| compound | system | theory | remark | shear soliton width (Frenkel-Kontorova model) [nm] |
|---|---|---|---|---|
| WSi₂N₄ homobilayer, layers parallel, sliding from AbBcBbA BcCaCcB into AbBcBbA CaAbAaC stacking | under a normal load of 1 GPa, stacking sequence read from the bottom, uppercase = anion | rev-vdW-DF2 | the same calculation in r2SCAN+rVV10 missed its lab check | 6.52 |